Computed values

With optB88-vdW, we obtain for PtPdSi2 in P2_1/m (-3% isotropic strain within the (010) plane) an electronic density of states near the Fermi level (within about 0.2 eV) of 0.222 states/eV per atom, a total energy per atom referenced to zero strain of 17.48 meV atom⁻¹ and a mean in-plane stress (negative in compression) of -6.440 GPa. With GGA-PBE, we obtain for Ga2AlSb3 in P3m1 (-1.6% isotropic strain within the (0001) plane) a total energy per atom referenced to zero strain of 5.819 meV atom⁻¹ and a mean in-plane stress (negative in compression) of -1.921 GPa. With GGA-PBEsol, we obtain for a 2D sheet of InSb3Se6 a mean nearest-neighbor separation of 2.762 Å, a vertical height h between the lowest and highest atoms of 6.761 Å, a cell parameter a of 3.983 Å, a lattice parameter b of 6.910 Å and an average distance from the Se site to its first coordination shell of 2.853 Å. With PET-OMAD-S+D3(BJ) (machine-learned potential), we obtain for Y8O8STe3 in P4/mmm (at 2 GPa) a V/N of 17.0 Å^3/atom. Calculations on Mg2SnGeO6 in R3 (-2% isotropic strain within the (11-20) plane) with GGA-PBE yield a total energy per atom referenced to zero strain of 9.249 meV atom⁻¹ and a mean in-plane stress (negative in compression) of -6.878 GPa. Calculations on Sr2TiSnO6 in Fm-3m with GGA-PBEsol yield a V/N of 12.6 Å^3/atom. With GGA-PBEsol, we obtain for Na2Li2OTe in R-3m a cell parameter a of 4.461 Å, a unit cell dimension c of 21.12 Å, a calculated density of 2.785 g/cc and a mean nearest-neighbor separation of 2.466 Å. Calculations on LuSbN2F2 in P-4m2 with PBE+rVV10L yield a computed minimum direct band gap of 0.420 eV.